formula & symmetry & case & theory & remark & result \\
\hline
solid In(C13H25N2)(C4H9)2 (C13H25N2 has SMILES CC(=CC(C)=NC(C)(C)C)[N-]C(C)(C)C, C4H9 has SMILES [CH2-]C(C)C) & - & hypothetical molecular crystal built by substitution into the Al analogue's structure, P21/c, 4 f.u. per primitive cell & rev-vdW-DF2 & - & average length of the In–N bonds 2.235 Å; average length of the In–C bonds 2.207 Å; intermolecular d_min(C···H) 2.68 Å; shortest H···H contact between neighboring molecules 2.21 Å; shortest C···C contact between neighboring molecules 3.52 Å \\
sapphire (alumina) & - & carbon at the aluminum position adjacent to the oxygen vacancy, spin-polarized, total moment 0 μB at charge state +3 and 1 μB at charge state +2, not the lowest-energy structure but a metastable one at charge state +2 & HISS & it has rearranged away from the named sites; one charge is never the lowest (negative U); an unsure charge correction; such values missed their lab check & classical (Franck-Condon) emission energy for radiative electron capture at charge +3 2.89 eV; E_opt (vertical), electron photoionization to the conduction band from charge +2 6.56 eV; vertical photoluminescence energy for hole capture at charge +2 2.89 eV; vertical valence-band-to-defect transition energy, initial charge +3 6.55 eV \\
AlOs & Pm-3m & free-standing (111) slab, 1.12 nm thick,, thickness 13 atomic layers, two Al-terminated surfaces, T = 300 K, I ∥ [10-1] & PBEsol on rescaled r2SCAN geometries & not checked against measurements & conductance per unit width in the ballistic limit (Fermi energy shifted by -0.2 eV) 12.2 G₀/nm; conductance per unit width in the ballistic limit (Fermi energy shifted by -0.1 eV) 12.3 G₀/nm; conductance per unit width in the ballistic limit (Fermi energy shifted by +0.1 eV) 10.4 G₀/nm; conductance per unit width in the ballistic limit (Fermi energy shifted by +0.2 eV) 10.3 G₀/nm \\
W(110) with an adatom & - & reaction W* + CO(g) → W(CO)(g) at the added W atom (originally bonded to 4 W), 1.77 nm² cell & RPBE//r2SCAN+rVV10 & not checked against measurements & overall reaction energy, normalised to the number of atoms removed 5.34 eV \\
O vacancy occupied by a single H atom in amorphous In-Sn-Zn-O (In:Sn:Zn = 1:1:1) & - & - & HISS & a learned potential made the glass; not checked against measurements; leaves out levels buried in the valence band; some of its traps are shallow in r2SCAN, and may ionise in a larger cell & σ of the occupied KS defect level over sites, charge -1 0.36 eV \\
α-cristobalite SiO2(101) slab bearing 4.9 single silanols (≡Si-OH) per square nanometer of surface & - & band of the Si-O stretch of O bonded to Hf and Si (mixed with the Hf-O stretch of O bonded to Hf and Si; one mode per cell) at the reacting site before the step Hf-O-H* + ZnEt2 → Hf-O-ZnEt* + C2H6 (earlier: HfCl4 binds at O-H and loses Cl as HCl, then H2O replaces the grafted group's Cl with OH, releasing HCl (three times)), cell area 1.6 nm² & GGA-PBEsol & - & bond length averaged over the stretching bonds 1.619 Å \\
Si(111) with one F bonded to every outermost Si atom & - & etch step (*Si)3SiF + NF3(g) → (*Si)2SiF2 + *Si(NF2) (NF3 breaking the Si-Si back bond), 1.15 nm² surface cell & r2SCAN+rVV10 & - & ZPE contribution to the adsorption energy of the unreacted adsorbed state 0.02 eV \\
the product complex of the gas-phase ligand exchange MoF6 + Ga(CH3)3 → Mo(CH3)F5 + Ga(CH3)2F & - & singlet & r2SCAN-D4//ωB97X-D3(BJ) & not checked against measurements & ΔH_298 with respect to the isolated reactants -102.7 kJ mol⁻¹ \\